Simulation summary

We ran DFT-HSE06 on the (101) surface of Ga4Sb3As in I-42m, no. 121 (terminated by half a plane of Sb, with Ga beneath, from the bulk band edges) and found that its CBM depth below vacuum is 3.94 eV.

We ran DFT-HSE06 on the (10-12) surface of Mg2SrSb2 in P-3m1, no. 164 (Sb-terminated, with Mg beneath, from the bulk band edges) and found that its CBM depth below vacuum is 3.13 eV.

We ran DFT-HSE06 on the (001) surface of tetragonal WMgSr2O6 (terminated by half a plane of Sr2O2, with MgWO4 beneath, from the bulk band edges) and found that its CBM depth below vacuum is 0.39 eV.

We ran DFT-HSE06 on the (100) surface of Cu2MgP2O8 in P1, no. 1 (terminated by half a plane of Cu, with O, O and Cu beneath, from the bulk band edges) and found that its CBM depth below vacuum is 3.93 eV.

We ran DFT-HSE06 on the (114) surface of CuGa3As2Te2 in P-4m2 (ending in CuGa3As2Te2 over CuGa3As2Te2, from the bulk band edges) and found that its CBM depth below vacuum is 4.06 eV.

We ran DFT-HSE06 on the (010) surface of WNbBa2N5 in Cmc21, no. 36 (terminated by half a plane of N, with N and W beneath, from the bulk band edges) and found that its CBM depth below vacuum is 3.05 eV.

We ran r2SCAN+rVV10 on the (100) surface of Cd7MgTe8 in F-43m, no. 216 (terminated by half a plane of Cd, with 4 Te beneath, from the bulk band edges) and found that its CBM depth below vacuum is 4.05 eV.

We ran DFT-r2SCAN on the (10-10) surface of 6H-Ta2Ba4O9 in P63/m, no. 176 (terminated by 2 Ba (out of Ba2Ta2), with 2 O, O, O, 2 Ta (out of Ba2Ta2) and 2 O beneath, from the bulk band edges) and found that its CBM depth below vacuum is -0.49 eV.

We ran DFT-HSE06 on the (112) surface of α-KHF2 in I4/mcm (ending in F over K2H2F2, from the bulk band edges) and found that its CBM depth below vacuum is -0.27 eV.

When the (01-12) surface of NaSr3NbO6 in R-3c (ending in half a plane of NaSr over O, from the bulk band edges) is calculated with DFT-HSE06, the CBM depth below vacuum is -1.08 eV.

When the (11-20) surface of Bi3(TeO6)(BO3) in P63 (ending in Bi over Bi and 2 O, from the bulk band edges) is calculated with DFT-r2SCAN, the CBM depth below vacuum is 2.98 eV.

When the (100) surface of Ti8SrBa7O24 in I4mm, no. 107 (Ba7SrO8-terminated, with Ti8O16 beneath, from the bulk band edges) is calculated with DFT-HSE06, the CBM depth below vacuum is 0.38 eV.

When the (10-10) surface of Ca2NI in P63/mmc, no. 194 (terminated by I (out of Ca2I), with 2 Ca (out of Ca2I) and 2 N beneath, from the bulk band edges) is calculated with DFT-HSE06, the CBM depth below vacuum is 2.53 eV.

When the (100) surface of InAuTi in F-43m, no. 216 (TiIn-terminated, with Au beneath, from the bulk band edges) is calculated with DFT-r2SCAN, the CBM depth below vacuum is 4.08 eV.

We ran DFT-r2SCAN on the (100) surface of Cu3PSe2S2 in Pmn21, no. 31 (CuPSe2-terminated, with S beneath, from the bulk band edges) and found that its CBM depth below vacuum is 4.79 eV.

When the (100) surface of CrBaF4 in I4/mcm, no. 140 (terminated by 2 F, with BaCr beneath, from the bulk band edges) is calculated with DFT-HSE06, the CBM depth below vacuum is 1.54 eV.

When the (010) surface of Cr2Ag2O7 in P-1, no. 2 (terminated by half a plane of O, with O beneath, from the bulk band edges) is calculated with DFT-HSE06, the CBM depth below vacuum is 5.34 eV.

When the (100) surface of Bi4Au3La3 in I-43d, no. 220 (terminated by 2 Bi, with La2Au2 beneath, from the bulk band edges) is calculated with DFT-HSE06, the CBM depth below vacuum is 3.67 eV.

We ran DFT-HSE06 on the (10-11) surface of Fe3V2Ge2 in R3m, no. 160 (terminated by half a plane of Ge, with Fe, V, Fe, Ge and Fe beneath, from the bulk band edges) and found that its CBM depth below vacuum is 3.70 eV.

When the (001) surface of BeCdGe2P4 in I-4 (ending in half a plane of P over CdGe, from the bulk band edges) is calculated with DFT-HSE06, the CBM depth below vacuum is 4.03 eV.

In the lab, WO3 (P21/c) shows an electron affinity of 6.4 eV. When the (010) surface of WO3 in Pbcm (ending in half a plane of O over half a plane of O and W, from the bulk band edges) is calculated with DFT-r2SCAN, the CBM depth below vacuum is 6.06 eV.

We ran DFT-HSE06 on the (131) surface of Sc2Se2S in C2/m, no. 12 (S-terminated, with Sc4Se4 beneath, from the bulk band edges) and found that its CBM depth below vacuum is 4.21 eV.

When the (11-20) surface of Cd4MgTe5 in R3m, no. 160 (Cd4MgTe5-terminated, with Cd4MgTe5 beneath, from the bulk band edges) is calculated with DFT-HSE06, the CBM depth below vacuum is 4.02 eV.

When the (010) surface of delta-Gd2Si2O7 in Pnma, no. 62 (Gd-terminated, with 2 O beneath, from the bulk band edges) is calculated with DFT-r2SCAN, the CBM depth below vacuum is -0.61 eV.